With r2SCAN, we obtain for Yb$_2$PI (space group R-3m) a calculated band gap E$_g$ of 0.00 eV.

Calculations on PdTcCl$_6$ (space group P-31c) with r2SCAN+rVV10 yield a formation energy of -0.92 eV per atom.

Calculations on ordered Zr$_{0.5}$Ti$_{0.5}$B$_2$ (space group Cmmm) with r2SCAN yield a crystal density of 5.17 g/cc, a signed distance to the hull of all other phases (positive above) of 256 meV atom⁻¹, a cohesive energy per atom of 6.69 eV per atom and a total DOS at the Fermi energy of 0.11 per eV per atom.

Calculations on NaFe$_2$O$_4$ (space group P-1) with HSE06 yield an E$_g$ (HSE06) of 2.17 eV.

Calculations on Ba$_2$AgFeO$_5$ (space group P4/mmm) with r2SCAN yield a crystal density of 6.69 g/cc, a cohesive energy per atom of 4.80 eV per atom and a total DOS at the Fermi energy of 0.124 per eV per atom.

Calculations on RhI2Cl (space group C2/m) with HSE06 yield a calculated minimum direct energy gap of 2.13 eV.

Calculations on AgTaF6 (space group P42/mcm) with HSE06 yield a calculated band gap E$_g$ of 5.70 eV.

With r2SCAN, we obtain for AcCdInO$_4$ (space group Pnnm) a formation energy of -2.26 eV per atom.

With HSEsol, we obtain for LuGaN$_2$ (space group P3m1) a formation energy of -1.11 eV per atom.

Calculations on ordered PtSn$_{0.5}$Si$_{0.5}$ (space group Pmn2$_1$) (compare: mixture) with LDA yield a volume V calculated within the local density approximation (LDA) of 16.68 Å3/atom and an E$_f$ (LDA) of -0.625 eV per atom.

Calculations on Tl$_2$HfF$_6$ (space group Fm-3m) with r2SCAN+rVV10 yield a formation energy of -3.12 eV per atom.

With PBE, we obtain for CsAuCl$_2$ (space group R-3m) a formation energy of -1.17 eV per atom.